First-principles data

Q: What does DFT-PBEsol give for monoclinic In$_{4}$GaAlP$_{6}$ in Cm?
A: The directional harmonic mean hole mass ⟨1/m$_{h}$*⟩⁻¹ is 0.174 m0.

Q: What does DFT-PBEsol give for rhombohedral NaBiZr$_{2}$O$_{6}$ in R3 (ε$_{biax}$ = +2% in the (10$\bar{1}$0) plane)?
A: The atomic volume is 13.9 Å^3/atom.

Q: What does PBE0@PBE give for orthorhombic GeSi$_{15}$ in Amm2 ((010) plane strained biaxially by +1.5%, remaining dimensions unchanged)?
A: The calculated direct gap E$_{g}$,dir is 1.835 eV.

Q: What does DFT-PBEsol give for monoclinic WMoSi$_{4}$ in P2 (+1.5% uniaxial strain parallel to [100])?
A: The lattice parameter a is 4.643 Å, the cell parameter along the b axis is 6.562 Å, the c-axis length is 7.920 Å, the ρ$_{calc}$ is 8.095 g cm⁻³, the mean nearest-neighbour distance is 2.553 Å and the distance from silicon to the closest atom in its first coordination shell is 2.546 Å.